First-principles data

H3GaNF3 (space group Aem2, No. 39), +2.25% equibiaxial strain in (010) | GLLB-SC | calculated band-gap energy: 8.9 eV
Y2TiMoCSi2 (space group Cm, No. 8) | HSE12+SOC | calculated band-gap energy: 0.0 eV
Ca2NiN2 (space group C2/m, No. 12), -0.5% axial strain in the [010] direction | HSE06 (remark: doubtful) | calculated band-gap energy: 0.7 eV
HfIrSb (space group P-42m, No. 111) | LDA | calculated band-gap energy: 0.0 eV
NaAu3HfTe4 (space group P-43m), +3.6% biaxial strain in the (001) plane, other dimensions held | r2SCANh | calculated band-gap energy: 1.1 eV
SbICl6 (space group P-421m, No. 113) | M08-SO | calculated band-gap energy: 4.0 eV
BSe (space group Fmm2) | r2SCAN+D4 | calculated band-gap energy: 2.2 eV
In3Al2P4Sb (space group R3m, No. 160) | HSE06 | calculated band-gap energy: 1.1 eV
Cd3Zn3SeTe5 (space group P2/m), at 4.5 GPa | HSE06 | calculated band-gap energy: 0.0 eV
Rb4Te3Se (space group Pm, No. 6), -3% equibiaxial strain in (001) | HSE06 | calculated band-gap energy: 1.5 eV
MgRhCo2C (space group P4/mmm, No. 123), +1.5% equibiaxial strain in (001) | PBEsol | calculated band-gap energy: 0.0 eV
HfPtO4 (space group Cmmm, No. 65), P2/m starting geometry | MS-PBEl | calculated band-gap energy: 0.8 eV